When the (001) surface of Hg3BeTe4 (space group I-42m) (against: water) is calculated with band alignment (HSE06, as a correction to r2SCAN+rVV10) (remark: about 0.5 eV more on a face of like energy), the OER driving force of photogenerated holes at pH 7 from HSE06 is -0.24 eV.
We ran band alignment (HSE06, as a correction to r2SCAN+rVV10) on the (100) LiInSnSe₄ surface (space group I-4, No. 82) (remark: about 0.4 eV less on a face of like energy) and found that its OER driving force of photogenerated holes at pH 7 from HSE06 is 1.79 eV.
When the (10-1) K₂NaBP₂ surface (space group C2/m, No. 12) is calculated with band alignment (HSE06, as a correction to r2SCAN+rVV10) (remark: about 0.6 eV less on a face of like energy), the OER driving force of photogenerated holes at pH 7 from HSE06 is -1.75 eV and the minimum HSE06 band-edge margin of the lowest-energy surface for straddling the water redox potentials at neutral pH is -1.75 eV.